Computed values

Formula; Theory; Remark; Pairing energy (positive = bound) for neutral defects [eV]
two adjacent S vacancies on the same face of suspended single-layer 1T-PtS2; rev-vdW-DF2; not checked against measurements; -0.03